First-principles data

| crystal | symmetry | theory | remark | highest zone-center phonon [cm⁻¹] |
|---|---|---|---|---|
| CsIrSe$_{2}$ | R$\bar{3}$m | r2SCAN | without LO-TO splitting | 213 |